Formula; Space group; System; Method; Bader charge of Cr [e]; Magnetic moment of Cr [μB]; Relaxation volume [Å³]; Shortest Cr-N distance [Å]
diniobium nitride (Nb₂N); P3̄1m; chromium-on-niobium substitution (Cr_Nb); r²SCAN; 0.68; 2.47; -3.5; 2.08